{"compound": "RhPt", "space_group": "R-3m", "system": "(11-20) surface, 5.5 Å film", "method": "DFT (PBEsol)", "workfunction [eV]": 5.19}
{"compound": "delafossite copper indium oxide", "system": "(10-10) surface, 5.7 Å thick", "method": "DFT (PBEsol)", "workfunction [eV]": 5.57}
{"compound": "rutile-type tungsten(IV) oxide", "system": "(100) surface, 5.0 Å thick", "method": "DFT (PBE)", "workfunction [eV]": 6.21, "lab value": "WO2 (P21/c): work function 4.95 eV"}
{"compound": "VReSi4", "space_group": "C2/m", "system": "(100) surface, 19.1 Å film", "method": "DFT (PBE)", "workfunction [eV]": 4.37}